Simulation summary

crystal & symmetry & system & functional & remark & result & experiment \\
\hline
FeCo$_2$NiB$_4$ & Pm, no. 6 & - & PET-OMat-S (machine-learned potential) & without LO-TO splitting & top zone-centre optical mode 724 1/cm & - \\
Cu$_3$PSb & P-6m2, no. 187 & - & DFT-PBEsol & doubtful: the k-mesh, or the interpolation on it, may be too coarse & D(E) averaged from about 0.2 eV below to about 0.2 eV above E$_F$ 0.590 states/eV per atom & - \\
Li$_3$Ag$_2$F$_5$ & Immm, no. 71 & - & DFT-PBEsol & without LO-TO splitting & top zone-centre optical mode 538 1/cm & - \\
WReTe$_4$ & P-6m2, no. 187 & at 1.5 GPa & r2SCAN+rVV10 & - & relative volume variation -3.884 % & - \\
Al2Se2ClBr & Pmm2 & +2.4% biaxial strain in the (001) plane, other dimensions held & PBE+D3(BJ) & - & min. optical phonon freq. at Γ (imag. as negative) 70.22 1/cm; one-third of the trace of the high-frequency dielectric tensor 5.566; static refractive index n(0) averaged over directions 2.359 & - \\
ZrSe$_2$ & - & 2D sheet, on the lattice of SnSe2 & AM05 & - & ionization potential 5.66 eV & - \\
BiRuO3 & R3m & - & MACE-MPA-0 (machine-learned potential) & - & G$_{Hill}$ 42.71 GPa; modulus of elasticity (Hill average) 114.3 GPa; C$_{11}$ 179.8 GPa; C$_{12}$ 97.81 GPa; C$_{13}$ 85.44 GPa; C$_{33}$ 163.1 GPa & - \\
HfSi$_2$O$_6$ & C222, no. 21 & on the lattice of GeSi2O6 & HSE06@PBE & - & calculated E$_g$ 6.32 eV & - \\
MnAl & Pm-3m & on the lattice of MnRh & LAK & - & D(E) averaged from about 0.2 eV below to about 0.2 eV above E$_F$ 0.463 states/eV per atom; mean Fermi velocity ⟨v$_F$⟩ 5.613 10⁵ m/s; spin polarisation near the Fermi level -51.14 %; maximum atom-resolved spin moment 3.590 μ_B & unstrained MnAl (τ, P4/mmm): ordered moment = 1.94 μB (for Mn) \\
MnFePtNi$_9$ & Amm2, no. 38 & +2.4% biaxial strain in the (001) plane & DFT-PBEsol & doubtful & magnetization M 1.01 μB per atom & - \\
In3B3P5As & P3m1 & -2% uniaxial strain along [0001] & DFT-PBE & - & calculated E$_g$ 0.00 eV & - \\
CdZnS2 & R3m & - & DFT-PBEsol & - & reciprocal of the direction-averaged inverse hole effective mass 0.330 m0 & - \\